Computed values

Calculations on PdPtAuIn in Pmmm with r²SCAN yield a σ_abs/V for a small spherical nanoparticle in water at λ = 400–700 nm of 17 μm²/μm³ and a σ_abs/V for a small spherical nanoparticle in water at λ = 700–1350 nm of 3.3 μm²/μm³.
Calculations on AuLa2Sb in Cmcm with r²SCAN+rVV10 yield a σ_abs/V for a small spherical nanoparticle in water at λ = 400–700 nm of 17 μm²/μm³ and a σ_abs/V for a small spherical nanoparticle in water at λ = 700–1350 nm of 9.4 μm²/μm³.